According to r2SCAN+D3(BJ), a two-dimensional structure of zirconium fluoride (Ccce) (3L) has an average electron effective mass of 2.45 m₀.